Within HSEsol, tetragonal MnCo2Tl3 (P4/mmm, tetragonal) is found to have a total magnetic moment per atom of 1.44 μB per atom.

Within rVV10, tetragonal C4H12Cl2CuN20 (P4nc, tetragonal) is found to have a total magnetic moment per atom of 0.03 μB per atom.